[r²SCAN on HSE06 geometries] monoclinic hafnia [P2₁/c], Si replacing Hf neighboring Sc replacing Hf, charge -2, spin 1/2, about C1 symmetry, nucleus: Sc with 7 O at 2.05 to 2.31 Å, part of the defect, 2.88 Å from the atom with the most spin (remark: not checked against measurements): ⁴⁵Sc quadrupolar coupling constant C_Q = -10.7 MHz
[DD-PBE0 on HSE06 geometries] wurtzite gallium(III) nitride, Sc replacing Ga neighboring Cd replacing Ga, charge 0, spin 1/2, about Cs symmetry, nucleus: Sc with 4 N at 2.04 to 2.07 Å, part of the defect, 5.2 Å from the atom with the most spin (remark: not checked against measurements): ⁴⁵Sc quadrupolar coupling constant C_Q = -8.56 MHz
[DD-PBE0 on HSE06 geometries] 4H-silicon carbide [P6₃mc], Sc replacing Si neighboring Sc replacing Si, 4H polytype, charge -1, spin 1/2, on the quasi-cubic site of Si and the quasi-cubic site of Si, about C1 symmetry, nucleus: Sc with 4 C at 2.09 to 2.13 Å, part of the defect, 2.12 Å from the atom with the most spin (remark: not checked against measurements; the sign means little, as η is near 1): ⁴⁵Sc quadrupolar coupling constant C_Q = -11.8 MHz